Calculated properties

rev-vdW-DF2 predicts that MgPbS₂ (R3m) has a formation energy of -0.9 eV/atom. PBEsol predicts that Hf2Nb2CrC5 (R3m) has a formation energy of -0.6 eV/atom.